Simulation summary

When Co3In6Al4 (P63/mmc) is calculated with DFT-PBE, the maximum spin magnetic moment on a single atom is 0.000 μB.